Computed values

PBE run on W (tungsten) (space group Im-3m, no. 229), (110)-oriented surface, film thickness 17.9 Å finished: density of states within about 0.2 eV of the Fermi energy = 0.598 states/eV per atom
PBE run on TiHfSi₄ (space group Amm2, no. 38) finished: density of states within about 0.2 eV of the Fermi energy = 0.239 states/eV per atom
PBE+rVV10L run on RuWN (space group P4/nmm, no. 129), (100)-oriented surface, film thickness 5.7 Å (remark: doubtful: the cells may differ in a second way, such as a distortion that only some of them made, so their differences needn't come from the stated change) finished: density of states within about 0.2 eV of the Fermi energy = 0.872 states/eV per atom
LDA run on NbSSe (space group P6₃mc, no. 186), isolated sheet, 3 layers thick finished: density of states within about 0.2 eV of the Fermi energy = 0.906 states/eV per atom